Calculated properties

With rev-vdW-DF2, we obtain for the elementary step SiClF* → SiCl* + F* on Si-terminated MoSi2(10-11) (hexagonal phase) a TS F···Si distance (bond cleavage) of 1.75 Å, a ν_imag of the transition state (magnitude, slab frozen) of 46 cm^-1, a net QTAIM charge on the adsorbate in the transition state of -0.40 e and a zero-point energy correction to the forward activation energy of -0.02 eV. Calculations on F atom transfer from adsorbed SiFI to the Si-terminated CoSi2(111) surface, leaving SiI* with rev-vdW-DF2 yield a TS F···Si distance (bond cleavage) of 2.32 Å, a ν_imag of the transition state (magnitude, slab frozen) of 133 cm^-1, a net QTAIM charge on the adsorbate in the transition state of -0.49 e and a zero-point energy correction to the forward activation energy of -0.03 eV.